DFT results

Compound & Case & Theory & Remark & Sb 3d5/2 binding energy (referenced to the vacuum level of the adsorbate-free surface, calibrated to one measured line) [eV] \\
\hline
(101) surface of α-cristobalite SiO2 with a single-silanol density of 4.9 nm⁻² & Sb atom (in C2H5OSb; bonded to O, and to O of the surface) of the adsorbed product of the step O-Sb(OEt)2* + H → O-Sb(OEt)* + EtOH (earlier: Sb(OEt)3 binds at O-H and loses OEt as EtOH), adsorbate coverage of 0.61 per nm² & r2SCAN ΔSCF on r2SCAN+rVV10 geometries & its lab check passed, but had no case like this; its calibration, in a metal, may not carry over; the product may have lower forms; less sure, as electrons probably drifted into a level that the hole pulls down; about the mean of a spin-split line & 535.62 \\